1. hexagonal Mn3Sn [P63/mmc, hexagonal], (0001) slab, 6.4 Å film: LDA WF 4.55 eV
2. alpha-Nb2C [Pnma, orthorhombic]: PBEsol DOS near E_F (about ±0.4 eV) 0.489 states/eV per atom
3. tetragonal SrCaMg8Ge6 [I4/mmm, tetragonal]: HSE03 DOS near E_F (about ±0.4 eV) 0.143 states/eV per atom
4. trigonal MgSc2SnO6 [P-3m1, trigonal], (10-10) slab, 8.7 Å film: r²SCAN ionization energy 5.52 eV
5. monoclinic MgZn3O4 [P21/m, monoclinic], (010) slab, 7.5 Å film: r²SCAN avg. NN distance r_NN 2.039 Å, height difference between the highest and lowest nuclei in the film 5.948 Å, shortest interatomic contact 1.987 Å
6. KO3I [P21/m], (010) surface, 6.4 Å film: HSE06@PBE theoretical direct band gap 5.665 eV; vs experiment: bulk KO3I (P1): optical gap = 4.02 eV (single crystal, 298 K, optical absorption edge)
7. MgSc2Ir [Fm-3m]: PBEsol heat of formation -0.54 eV per atom
8. monoclinic CsAuSe3 [C2/c, monoclinic], (100) slab, 9.1 Å film: HISS theoretical energy gap 2.52 eV
9. trigonal Ge11Si5 [P3m1, trigonal], neutral point defect Va(Ge) (site 7 of 11), 48-atom cell, Si-rich: optB86b-vdW (remark: doubtful: it includes the strain energy of another functional's geometry) formation enthalpy 1.49 eV
10. tetragonal Y2AgZn4Al3 [P-4m2, tetragonal], neutral point defect Va(Zn) (site 2 of 3), 30-atom cell, from the pure elements: LDA (remark: doubtful: it includes the strain energy of another functional's geometry) formation enthalpy 1.35 eV
11. Ge [P-3m1], V substituting for Ge, 1 in 36: PBEsol+DMFT largest long-lived d-shell local moment in the paramagnetic state 3.043 μ_B, instantaneous d-shell moment (maximum over sites) 3.340 μ_B
12. tetragonal Sc2Pt4ZnSi3 [P-4m2, tetragonal]: vdW-DF3-opt2 DOS near E_F (about ±0.4 eV) 0.572 states/eV per atom
13. triclinic SiO2 [P1, triclinic], point defect Fe(Si) (site 4 of 4), 1 in 8: PBEsol+SOC total magnetization of the cell 3.998 μ_B, max. atomic spin moment m_s 3.035 μ_B, largest magnitude of the atomic orbital moment μ_L 0.005 μ_B
14. tetragonal Mg4GaSn5 [P4/mmm, tetragonal], (101) slab, 9.9 Å film: HSE06 WF 3.77 eV
15. Zr3WN6 [Cmc21], neutral Zr vacancy (site 2 of 2), 40-atom cell, from the pure elements: PET-OMat-S (machine-learned potential) formation enthalpy 7.42 eV
16. MnNb2S6, neutral S vacancy (site 2 of 3) in a sheet, 27-atom cell: PBEsol (remark: not the ground state; doubtful) WF 5.58 eV
17. orthorhombic NaO [Immm, orthorhombic], (010) slab, 19.4 Å film: HSE06 ionization energy 4.75 eV
18. Ba5SnS6 [C2/m], (010) surface, 19.9 Å film: PBEsol theoretical energy gap 1.55 eV
19. Al2AsSb [Cm], Se substituting for Sb (site 1 of 3), 1 in 8: HSE06 DOS near E_F (about ±0.4 eV) 0.207 states/eV per atom
20. tetragonal Mg5LaY2 [I4/mmm, tetragonal], neutral point defect Va(Y), 40-atom cell: r²SCAN (remark: doubtful: the average over energy may be far from the value at the Fermi level itself, and can even change the other way) DOS near E_F (about ±0.4 eV) 0.720 states/eV per atom
21. tetragonal RbKMgH4 [I4mm, tetragonal], (100) slab, 6.1 Å film: HSE06 CBM depth below vacuum 0.87 eV
22. BaScCuSe3 [Cmcm], I substituting for Se (4-fold site), 1 in 18: r²SCAN substitution energy E_sub 1.75 eV
23. tetragonal Rh4Co5 [I4/mmm, tetragonal], point defect Fe(Co) (next to 8 Co and 4 Rh), 1 in 15: r2SCAN+rVV10 DOS near E_F (about ±0.4 eV) 0.916 states/eV per atom, near-E_F spin polarization -43.67 %, total magnetization of the cell 42.48 μ_B, max. atomic spin moment m_s 3.170 μ_B
24. triclinic Sn3Si5C6Ge2 [P1, triclinic], point defect N(C) (site 4 of 6), 1 in 12: HSE06 DOS near E_F (about ±0.4 eV) 0.074 states/eV per atom